Rh₅B₄ [P6₃/mmc, no. 194] ([112̄0] axis strained by -1.5%, remaining dimensions unchanged) was studied in r2SCAN meta-GGA, where its elastic strain energy equals 3.131 meV atom⁻¹ and its σ_uniaxial (tensile > 0) equals -6.140 GPa.
Y2HfTiO7 [Cm] (+1% biaxial strain in the (100) plane) was studied in PET-OMAD-S (machine-learned potential), where its elastic strain energy equals 1.109 meV atom⁻¹ and its mean in-plane stress σ∥ (positive = tensile) equals 1.203 GPa.
Ga₆EuNa [P4/mmm, no. 123] was studied in DFT (PBE), where its cell volume per atom equals 20 Å³/atom.
Au₃SbS₃ [R3c, no. 161] was studied in HSE06@PBE, where its calculated Eg^dir equals 1.638 eV.
ReWS₂Te₂ [Pmn2₁, no. 31] was studied in LAK, where its calculated VBM–CBM gap equals 0.0 eV.
Within DFT-LDA, SnWS₃Te [P6̄m2, no. 187] is found to have a calculated VBM–CBM gap of 0.0 eV.
Al₂BAs₃ [P3m1, no. 156] (in the Ga₂BAs₃ lattice) was studied in HSE06 hybrid DFT, where its calculated Eg^dir equals 0.997 eV.
InScO₃ [R32, no. 155] (under biaxial strain of -1% in the (0001) plane) was studied in PBE0, where its calculated Eg^dir equals 5.594 eV.
Within DFT (PBEsol), TlLaMg [P6̄2m, no. 189] (-1.6% [112̄0] uniaxial strain) is found to have an elastic strain energy of 1.512 meV atom⁻¹ and a σ_uniaxial (tensile > 0) of -1.092 GPa.
cubic TiBaO₃ [Pm3̄m, no. 221] (-3.6% [110] uniaxial strain) was studied in DFT (PBEsol), where its elastic strain energy equals 15.89 meV atom⁻¹ and its σ_uniaxial (tensile > 0) equals -11.52 GPa.
PdCo3GeSi3 [R3] was studied in DFT (PBE), where its cell volume per atom equals 12 Å³/atom.
Within DFT-LDA, CuGe₂SnO₅ [P3m1, no. 156] is found to have a cell volume per atom of 14 Å³/atom.
Within r2SCAN meta-GGA, Ba₂CsAsBr₂ [P6̄m2, no. 187] is found to have a C33 of 41.45 GPa and a C44 of 11.66 GPa.
Within r2SCAN meta-GGA, Sn₂VS₃Se₃ [P3m1, no. 156] is found to have a density of states within about 0.2 eV of the Fermi energy of 0.254 states/eV per atom, a near-EF spin polarization of 77.98 % and a largest local magnetic moment (spin contribution) of 1.452 μB.
Within DFT (PBE), NbFeSn₂O₆ [Amm2, no. 38] is found to have a ΔHf of -1.7 eV/atom.
PbBaO₂ [R3̄m, no. 166] was studied in PBE+D3(BJ), where its C44 equals 7.26 GPa, its Poisson's ratio (Voigt–Reuss–Hill average) equals 0.349, its longitudinal wave velocity of the polycrystalline aggregate equals 3.127 km s⁻¹, its polycrystalline shear wave velocity equals 1.507 km s⁻¹ and its Debye temperature derived from elastic moduli equals 171.7 K.